Simulation summary

A substitutional lithium impurity at the palladium site (site 2 of 2) in WPd3 [I4/mmm] (3.7% Li-doped) was studied in LDA, where its DOS within ~0.4 eV of EF equals 0.684 states/eV per atom.
Within r²SCAN, the (110) surface of WMoPt4 [P4/mmm] (7.8 Å film) is found to have a DOS within ~0.2 eV of EF of 0.823 states/eV per atom.
A neutral selenium monovacancy (next to 2 Cu and 2 Ge) in copper germanium selenide [P31m] (36 atoms per supercell) was studied in r2SCAN-L, where its DOS within ~0.4 eV of EF equals 0.370 states/eV per atom.
ZrSn3S8 [Cm] was studied in HSE06+D3(BJ), where its calculated band gap equals 1.9 eV.
Within AM05, Ru3CoRh2Al6 [Cmmm] is found to have a DOS within ~0.4 eV of EF of 0.515 states/eV per atom.
As substituting for P in Zn4P6N12O [I-43m] (1 in 12) was studied in r²SCAN, where its length of lattice vector a equals 8.055 Å, its avg. dopant–NN distance (4 neighbors) equals 1.758 Å and its ΔV/V (per-atom volumes) equals 1.191 %.
Within r²SCAN, a substitutional cobalt impurity at the niobium site in NbAu2 [P6/mmm] (on 1 of 9 sublattice sites) (remark: doubtful) is found to have a substitutional energy of 2.0 eV.
Within PBEsol+D3, a neutral nitrogen monovacancy (site 1 of 4) in Al3N2P [Cm] (supercell size: 36 atoms, reference: pure elements) (remark: doubtful: it includes the strain energy of another functional's geometry) is found to have a formation energy E_f of 4.5 eV.
The (010) surface of BeZnTe2 [Pmc21] (7.1 Å thin film) was studied in r²SCAN, where its ionisation energy equals 5.4 eV.
Within HSE06, In6GaAsP2Sb4 [Cm] is found to have a calculated band gap of 0.3 eV.
A neutral barium monovacancy in BaLaPd2As2 [P-3m1] (supercell size: 24 atoms, reference: pure elements) was studied in SevenNet-0 (machine-learned potential), where its formation energy E_f equals 3.2 eV.
The (100) surface of ordered In0.4Ga0.6P0.2As0.8 [Imm2] (8.2 Å thin film) was studied in PBEsol, where its calculated smallest valence-to-conduction band gap at the same k-point equals 0.945 eV.
The (11-20) surface of ordered InTe0.4Se0.4S0.2 [R3m] (4.2 Å thin film) was studied in HSE06, where its DOS within ~0.2 eV of EF equals 0.126 states/eV per atom.
The (110) surface of Hf5Fe4Zn [P4/mmm] (8.8 Å film) was studied in PBEsol, where its DOS within ~0.2 eV of EF equals 0.928 states/eV per atom.
Within HSE06+D3(BJ), a substitutional chlorine impurity at the oxygen site (site 3 of 6) in CdSn3Zn2O6 [Pm] (on 1 of 12 sublattice sites) is found to have a calculated maximum bandgap in the neighbourhood of the Fermi energy of 0.598 eV and a calculated energy gap between occupied and unoccupied states of 0.000 eV.
A neutral Mg-on-Au antisite in Mg3Pt2Au [P4/mmm] (54-atom cell, from the pure elements) was studied in rev-vdW-DF2 (remark: doubtful: it includes the strain energy of another functional's geometry), where its formation energy E_f equals 0.9 eV.
Y3Ta6ON11 [Cm] (pair in the middle configuration) was studied in HISS (remark: doubtful: it includes the strain energy of another functional's geometry), where its pair binding energy (negative = bound) equals 0.069 eV.
Within optB88-vdW, a 2D sheet of Zr4SnSe10 [C2/m] (N = 2 layers) is found to have an ionisation energy of 6.0 eV.
Ca4MgCdP2As2 [Cm] was studied in PBEsol, where its polycrystalline longitudinal sound velocity equals 5.132 km s⁻¹, its S-wave velocity of the polycrystalline material equals 2.998 km s⁻¹ and its elastic-constant Debye temperature TD equals 343.4 K.
A neutral molybdenum monovacancy (site 1 of 3) in Zr2TiMo3N6 [P312] (36 atoms per supercell) was studied in r²SCAN, where its DOS within ~0.4 eV of EF equals 0.315 states/eV per atom.
The (11-20) surface of CsReCl6 [R-3] (14.0 Å thin film) was studied in r²SCAN, where its average nearest-neighbor distance equals 2.478 Å, its z_max − z_min of the slab's atomic positions equals 13.26 Å and its minimum distance between any two atoms equals 2.295 Å.
The (10-10) surface of Cu5In [P-62m] (11.9 Å thin film) was studied in HSE06 (remark: doubtful), where its work function φ equals 4.3 eV.
A substitutional gold impurity at the cadmium site (site 2 of 2) in Cd5HgSe6 [P31m] (on 1 of 15 sublattice sites) was studied in r²SCAN (remark: doubtful), where its total spin magnetic moment of the cell equals 0.379 μ_B and its largest on-site spin moment equals 0.081 μ_B.
Within r2SCAN+D3(BJ), a neutral lithium antisite on the cadmium site in RbLiCdS2 [I-4m2] (supercell size: 25 atoms, reference: pure elements) is found to have a formation energy E_f of 0.3 eV.
The (010) surface of Ni3AsS [Pmc21] (12.9 Å thin film) was studied in HSE06 (remark: doubtful: it includes the strain energy of another functional's geometry), where its surface energy equals 0.6 J m⁻².
The (110) surface of LaTa2Ru3 [P4/mmm] (8.9 Å thin film) was studied in PBEsol, where its work function φ equals 3.8 eV.
Within r²SCAN, a neutral H interstitial in NbCrPt6 [P4/mmm] (32-atom cell, from the pure elements) is found to have a formation energy E_f of 0.5 eV.
The (010) surface of ordered Cd0.2Hg0.4Zn0.4Se [Imm2] (8.3 Å thin film) was studied in HSE06, where its calculated smallest valence-to-conduction band gap at the same k-point equals 1.667 eV.
Within r2SCAN+SOC, Re substituting for Mo (next to 8 W) in TaW3Mo4 [Pmmm] (1 in 16) is found to have a DOS within ~0.4 eV of EF of 0.429 states/eV per atom.
Within HSE06, a (110) slab of Pd8In (≈12-Å-thick layer, film plane {100} in the underlying cubic frame) is found to have a DOS within ~0.2 eV of EF of 0.767 states/eV per atom.
A substitutional chromium impurity at the iron site in ZrFe3B2 [P6/mmm] (on 1 of 18 sublattice sites) was studied in r2SCAN+rVV10, where its DOS within ~0.4 eV of EF equals 0.539 states/eV per atom, its spin polarization P close to the Fermi level equals -32.55 %, its total spin magnetic moment of the cell equals 26.5 μ_B and its largest on-site spin moment equals 1.888 μ_B.
Within r²SCAN, a neutral As vacancy in MgRh6SiAs3 [P-6m2] (33-atom cell, from the pure elements) is found to have a formation energy E_f of 2.4 eV.